First-principles data

With DFT-PBE, we obtain for Al2GaInN4 in P3m1, No. 156 an E_f of -0.68 eV/atom.
Calculations on ordered ZrS1.5Se0.5 in P3m1, No. 156 with PET-OMat-S+D3(BJ) (machine-learned potential) yield an E_f of -1.59 eV/atom.
Calculations on ordered W0.25Mo0.75S2 in Pmm2, No. 25 with r2SCAN+D3(BJ) yield an E_f of -1.05 eV/atom.
With DFT-PBE, we obtain for Co7Pd2Sn3 in P3m1, No. 156 (remark: doubtful: it includes the strain energy of another functional's geometry) an E_f of 0.08 eV/atom.